First-principles data

* BaIn2Ir4Sn4 (I-42m): r2SCAN formation energy -0.5 eV atom⁻¹